DFT results

r²SCAN gives NbNi in P4/mmm a V/N of 14.0 A^3/atom.

PBEsol predicts that YNiB2 in Amm2 has a V/N of 13.3 A^3/atom.

optB86b-vdW gives Ti2SbP in P63/mmc an electronic density of states near the Fermi level (within about 0.2 eV) of 0.370 states/eV per atom.

HSE06 predicts that Hf2Ti2C in P-3m1 has a bulk modulus of 132 GPa.